{"compound": "adsorbed SiH2I2 on hydroxylated anatase-TiO2(001), 4.7 terminal OH/nm²", "system": "undissociated, 0.78 molecules/nm²", "method": "r2SCAN+rVV10", "remark": "the real surface's reconstruction is left out; at best metastable, as a reacted form is lower in r2SCAN+rVV10", "net Bader charge on the adsorbate [e]": 0.07, "vacuum level shift on adsorption [eV]": -0.15}
{"compound": "CH3CH(ads) on CoAl(110) with Al/Co termination", "method": "rev-vdW-DF2", "net Bader charge on the adsorbate [e]": -0.64, "work function change on adsorption (one adsorbate per 0.91 nm²) [eV]": -0.58, "highest harmonic wavenumber of the adsorbate [cm-1]": 3036}
{"compound": "atomic Cl adsorbed on hydroxylated tetragonal SrTiO3(001), SrO-ended, with 3.3 OH that bridge two Sr and 3.3 lattice OH per nm²", "system": "at an adsorbate coverage of 0.83 per square nanometre", "method": "r2SCAN+rVV10", "remark": "the real surface's reconstruction is left out; the surface is metastable, as it has a lower form; a bond of the surface opens", "net Bader charge on the adsorbate [e]": -0.64, "vacuum level shift on adsorption [eV]": 0.70, "magnitude of the adsorbate's Hirshfeld spin moment [μB]": 0.26}
{"compound": "PH on Rh(111)", "method": "rev-vdW-DF2", "net Bader charge on the adsorbate [e]": 0.18, "work function change on adsorption (one adsorbate per 1.01 nm²) [eV]": -0.31, "highest harmonic wavenumber of the adsorbate [cm-1]": 2246}
{"compound": "Mo(CH3)Cl adsorbed on Mo(110)", "method": "rev-vdW-DF2", "net Bader charge on the adsorbate [e]": -0.58, "work function change on adsorption (one adsorbate per 1.12 nm²) [eV]": -0.34, "highest harmonic wavenumber of the adsorbate [cm-1]": 2948}
{"compound": "cyclo-C(CCH3)CHCHCHCH adsorbed on the Al/Ni-terminated NiAl(110) surface", "method": "rev-vdW-DF2", "net Bader charge on the adsorbate [e]": -1.38, "work function change on adsorption (one adsorbate per 0.94 nm²) [eV]": -0.71, "highest harmonic wavenumber of the adsorbate [cm-1]": 3134}
{"compound": "Ta(N(CH3)2)3(NH2) adsorbed on N-terminated ε-TaN(10-11)", "method": "rev-vdW-DF2", "net Bader charge on the adsorbate [e]": -0.31, "work function change on adsorption (one adsorbate per 1.96 nm²) [eV]": -0.88, "highest harmonic wavenumber of the adsorbate [cm-1]": 3465}
{"compound": "O3 adsorbed at the bare (001) face of β-Mo2N", "system": "undissociated, 0.69 molecules/nm²", "method": "r2SCAN+rVV10", "remark": "the surface is metastable, as it has a lower form; at best metastable, as a reacted form is lower in r2SCAN+rVV10", "net Bader charge on the adsorbate [e]": -1.29, "work function change on adsorption [eV]": 0.36}
{"compound": "CH3C(CH)O adsorbed on Cu(111)", "method": "rev-vdW-DF2", "net Bader charge on the adsorbate [e]": -0.73, "work function change on adsorption (one adsorbate per 0.9 nm²) [eV]": -0.44, "highest harmonic wavenumber of the adsorbate [cm-1]": 3050}
{"compound": "SiFCH3 adsorbed on the (010) surface of NiSi with mixed Ni/Si termination (lattice parameters b < a < c)", "method": "rev-vdW-DF2", "net Bader charge on the adsorbate [e]": 0.08, "work function change on adsorption (one adsorbate per 1.16 nm²) [eV]": -0.12, "highest harmonic wavenumber of the adsorbate [cm-1]": 3018}
{"compound": "CH2C(C)C(C)CHCHCC on Ru(0001)", "method": "rev-vdW-DF2", "net Bader charge on the adsorbate [e]": -1.73, "work function change on adsorption (one adsorbate per 1.02 nm²) [eV]": -0.71, "highest harmonic wavenumber of the adsorbate [cm-1]": 3122}
{"compound": "SiBrN(CH3)2 adsorbed on Si-terminated NbSi2(10-12)", "method": "rev-vdW-DF2", "net Bader charge on the adsorbate [e]": -0.66, "work function change on adsorption (one adsorbate per 1.53 nm²) [eV]": -0.37, "highest harmonic wavenumber of the adsorbate [cm-1]": 3032}
{"compound": "atomic Si adsorbed on Ru/Si-terminated CsCl-type RuSi(110)", "method": "rev-vdW-DF2", "net Bader charge on the adsorbate [e]": 0.52, "work function change on adsorption (one adsorbate per 0.97 nm²) [eV]": -0.13, "highest harmonic wavenumber of the adsorbate [cm-1]": 311}
{"compound": "surface-bound SiH2CH2CHCH2 on silicon-terminated NiSi2(111)", "method": "rev-vdW-DF2", "net Bader charge on the adsorbate [e]": -0.99, "work function change on adsorption (one adsorbate per 1.15 nm²) [eV]": -0.32, "highest harmonic wavenumber of the adsorbate [cm-1]": 2963}
{"compound": "adsorbed CHCHCHCHCHCHCHC on Al-terminated θ-CuAl2(001)", "method": "rev-vdW-DF2", "net Bader charge on the adsorbate [e]": -4.53, "work function change on adsorption (one adsorbate per 1.46 nm²) [eV]": 0.14, "highest harmonic wavenumber of the adsorbate [cm-1]": 3014}
{"compound": "H2S adsorbed on F-terminated Si(100)-(2×1) with one F per dimer atom", "system": "undissociated, 0.85 molecules/nm²", "method": "r2SCAN+rVV10", "net Bader charge on the adsorbate [e]": 0.07, "vacuum level shift on adsorption [eV]": -0.34}
{"compound": "SiHF adsorbed on the (110) facet of tetragonal-phase MoSi2 terminated by molybdenum and silicon", "method": "rev-vdW-DF2", "net Bader charge on the adsorbate [e]": -0.45, "work function change on adsorption (one adsorbate per 1.25 nm²) [eV]": 0.30, "highest harmonic wavenumber of the adsorbate [cm-1]": 1512}
{"compound": "cyclo[CH(SiCl2)CHCHCHCH]/C54-TiSi2(111), Si-terminated", "method": "rev-vdW-DF2", "net Bader charge on the adsorbate [e]": -0.45, "work function change on adsorption (one adsorbate per 1.36 nm²) [eV]": 0.18, "highest harmonic wavenumber of the adsorbate [cm-1]": 3131}
{"compound": "W(NtBu)2(NMe2)2 adsorbed on TiN(111), with a full layer of NH in the places of the next N", "system": "coverage 0.68 per nm², intact", "method": "r2SCAN+rVV10", "remark": "an idealized termination", "net Bader charge on the adsorbate [e]": 0.00, "work function change on adsorption [eV]": -0.02}
{"compound": "Hf(NMe2)4 adsorbed on bare wurtzite ZnO(10-10)", "system": "undissociated, 0.54 molecules/nm²", "method": "r2SCAN+rVV10", "net Bader charge on the adsorbate [e]": 0.28, "vacuum level shift on adsorption [eV]": -0.78}
{"compound": "atomic Cl adsorbed on β-Si3N4(10-10) with 4.5 NH2 and 4.5 NH per nm²", "system": "coverage 0.76 per nm²", "method": "r2SCAN+rVV10", "net Bader charge on the adsorbate [e]": -0.82, "vacuum level shift on adsorption [eV]": 1.03, "magnitude of the adsorbate's Hirshfeld spin moment [μB]": 0.00}
{"compound": "CH3CHNHCH3 adsorbed on δ-Ni2Si(100) (b < a < c setting) with Ni termination", "method": "rev-vdW-DF2", "net Bader charge on the adsorbate [e]": -0.44, "work function change on adsorption (one adsorbate per 1.05 nm²) [eV]": -0.93, "highest harmonic wavenumber of the adsorbate [cm-1]": 3344}
{"compound": "WF6 adsorbed on dried amorphous SiO2, with strained, exposed Si and 1.4 free OH per nm²", "system": "coverage 0.69 per nm², intact", "method": "r2SCAN+rVV10", "remark": "one small patch, and a learned potential made the glass; the surface is metastable, as it has a lower form; at best metastable, as a reacted form is lower in r2SCAN+rVV10", "net Bader charge on the adsorbate [e]": -0.04, "vacuum level shift on adsorption [eV]": 0.01}
{"compound": "surface-bound CNH2 on aluminum-terminated Al3Ta(110)", "method": "rev-vdW-DF2", "net Bader charge on the adsorbate [e]": -1.68, "work function change on adsorption (one adsorbate per 1.4 nm²) [eV]": -0.39, "highest harmonic wavenumber of the adsorbate [cm-1]": 3386}